DFT results

PET-OMat-S (machine-learned potential) run on intermetallic Ta2Cu (Fmmm) finished: bulk modulus = 171 GPa
DFT (PBEsol) run on intermetallic La2AgSn (Fm-3m) finished: density of states within about 0.2 eV of the Fermi level = 1.014 states/eV per atom, mean Fermi velocity = 2.202 10⁵ m/s, Drude plasma energy (mean over directions) = 2.804 eV, resistivity times mean free path, ρλ (mean over directions) = 20.39 10⁻¹⁶ Ω m²